First-principles data

Crystal, Space group, System, Theory, Remark, Result, measured
AgInMg2Se4, I-42m, -, r²SCAN+rVV10, -, atomic volume 26.8 Å^3/atom, -
O8Pb2TeU(001) slab, P21/c, "terminated by O over Pb, from the bulk band edges", HSE06, -, E_vac − E_CBM 3.11 eV, -
CNbTaTe2, P3m1, -, r²SCAN+rVV10, -, exfoliation energy 26.4 meV Å⁻²; exfoliation energy per atom 53 meV atom⁻¹; Fermi-level DOS of the isolated layer 0.21 per eV per atom; monolayer band overlap 0.29 eV; vacuum level shift ΔE_vac across the layer 0.11 eV, -
wurtzite zinc telluride, P63mc, point defect Li_Zn, DD-RSH-CAM, -, (-/0) acceptor level above the valence band 0.09 eV; (-/0) acceptor level below the conduction band 2.75 eV, "ZnTe (F-43m): defect level above the valence band = 60.6 meV, or 0.0606 eV (for Li, acceptor, Zn site), defect level above the valence band = 60.5 meV, or 0.0605 eV (for Li, acceptor)"
perovskite calcium metaplumbate(001) slab, -, "terminated by 2 O over O, from the bulk band edges", HSE06, -, VBM depth below vacuum 6.68 eV, -
As2CaMg2, P-3m1, "point defect V_As, in the growth that favours it most", r²SCAN with HSE06 band edges, further charges may be stable, E_form (EF at midgap) 1.23 eV, -
MnAl0.75Mg0.25Ge, P4/nmm, random substitutional alloy, r2SCAN, -, average Mn–Al nearest-neighbor distance 2.66 angstrom; average Mn–Mg nearest-neighbor distance 2.79 angstrom; average Al–Ge nearest-neighbor distance 2.69 angstrom; average Mg–Ge nearest-neighbor distance 2.71 angstrom, -
Ca2S4Zr(111) slab, Pbam, terminated by 2 S over Ca, r2SCAN, -, surface energy γ 0.59 J m⁻², -
zinc-blende indium phosphide, F-43m, (Be_In–Se_P) defect complex, HSE06, shallow levels aren't counted, sole stable charge state q 0 e, -
Bi6O12Se, R-3, "point defect H_i, in equilibrium with the phases into which the crystal would decompose", r²SCAN with HSE06 band edges, further charges may be stable, E_form (EF at midgap) 0.18 eV, -
MgMoO4·H2O, P-1, "point defect N_O, site 2i at 0.41 0.03 0.22", r²SCAN with HSE06 band edges, -, (-/+) transition level above the valence band 2.84 eV; (-/+) transition level below the conduction band 2.85 eV, -
Ni3Sn2(001) slab, Pnma, terminated by Sn over 3 Ni, r2SCAN, -, Δz of surface Sn (positive away from the slab center) 0.12 angstrom, -